First-principles data

In₂BP₃ (I4̄m2); HSE; computed energy gap: 0.9 eV
K₃TeF (Pm3̄m); r²SCAN; computed energy gap: 3.1 eV
MgZrSc₂ (Pmmm); HSE; computed energy gap: 0.0 eV
YCuSSe (Cmm2); LDA+U; computed energy gap: 1.3 eV
Sn₄Mg₂Te₂SSe₃ (Cm); HSE (remark: doubtful: the k-points may have missed a band edge, or a crossing of bands); computed energy gap: 0.2 eV
HfK₂Cl₂I₄ (C2/m), -2.4% uniaxial strain along [001]; HSE; computed energy gap: 3.0 eV
Al₂SrS₂Se₂ (Cccm); SG4; computed energy gap: 3.4 eV
TaInF₆ (Fm3̄m); r²SCAN; computed energy gap: 4.1 eV
Ba2In6BiSb (Amm2); HISS; computed energy gap: 0.0 eV
MgCa₂Se₃ (P3̄m1), on the lattice of Ca2MgS3; GGA-PBEsol; computed energy gap: 1.6 eV
BiSb₃STe₅ (Pm), +2.4% uniaxial strain along [001]; HISS+SOC; computed energy gap: 0.2 eV
Sn₆SSe₄Te (P3m1), on the lattice of Ge6SSe4Te; TPSSh (remark: doubtful: so small a gap may close between the k-points); computed energy gap: 0.1 eV